Calculated properties

palladium (Pd) [#225], C_i diffusion, at the top of the highest barrier on the 3D diffusion pathway, 4 Pd neighboring C by DFT (r2SCAN) (remark: run without spin, though r2SCAN would give the crystal moments) -> nearest C–Pd separation 1.86 angstrom, distance from C to the nearest ideal Pd lattice site 1.61 angstrom, jump length of C 1.69 angstrom